Simulation summary

formula	symmetry	theory	theoretical minimum direct band gap [eV]	crystal density [g/cm^3]	energy above the convex hull of competing phases [meV/atom]
NaZnSb	P63/mmc	HSEsol	1.49	4.57	17